Computed values

KV2Br6 (C2/m, no. 12) was studied in r2SCAN+U+rVV10, where its field gradient Vzz (K) equals -0.90 ×10²¹ V/m², its field gradient's asymmetry (K) equals 0.16, its quadrupole coupling size (K) equals 1.31 MHz, its highest NQR line (K) equals 0.658 MHz, its field gradient Vzz (V) equals 3.25 ×10²¹ V/m² and its field gradient's asymmetry (V) equals 0.06.

Within r2SCAN+rVV10, the 189Os Mössbauer spectrum of Ag3OsBr2Cl6 (C2/m) is found to have an isomer shift against a source of ¹⁸⁹Ir (Os) of 0.70 mm/s.

Within r2SCAN meta-GGA, the 197Au Mössbauer spectrum of PdPtAuBi (F-43m, no. 216) is found to have a quadrupole splitting (Au) of 0.00 mm/s.

Within r2SCAN meta-GGA, Mo3IrB3 (Cmcm, no. 63) is found to have a states at Fermi level with spin-orbit coupling of 0.51 per eV per atom.